Computed values

monoclinic HfO2 (P21/c) alloyed with Ti at 6.25% of the metal sites (+2% biaxial strain relative to the polar phase's (001) plane, lowest-energy orientation for this phase, one Hf30Ti2O64 SQS cell) was studied in r²SCAN+rVV10, where its average effective coordination number of Ti equals 5.6, its mean bond length around Ti equals 2.000 Å, its average effective coordination number of Hf equals 6.7, its mean bond length around Hf equals 2.121 Å, its average effective coordination number of O equals 3.4 and its mean bond length around O equals 2.116 Å.